Calculated properties

Within r²SCAN+rVV10, the band of the skeletal bend at B bonded to two Cl and Si (mixed with the skeletal bend at Si bonded to B and three Si; motion of the slab's own bonds; one mode per cell) at the reacting site after the step BCl3(g) → BCl2* + Cl* (at the two atoms of one dimer (bare Si and bare Si)) on otherwise hydrogen-saturated 2×1 silicon (001) surface (2.4 nm² cell) (remark: not checked against measurements; this method's intensities are noisy on Si and Ge, and weak ones by twofold or more; the product may have lower forms) is found to have an out-of-plane IR intensity per cell of 0.5 km/mol.
The band of the antisymmetric C-H stretch of CH3 bonded to C (4 modes per cell) at the reacting site after the step O-H* + O-Hf(NEtMe)3* → (O)2Hf(NEtMe)2* + HNEtMe (earlier: Hf(NEtMe)4 binds at O-H and loses NEtMe as HNEtMe) on a-SiO₂ (4.1 OH/nm²) (1.5 nm² cell) was studied in rev-vdW-DF2 (remark: not checked against measurements; one small patch, and a learned potential made the glass; the product may have lower forms), where its out-of-plane IR intensity per cell equals 30 km/mol.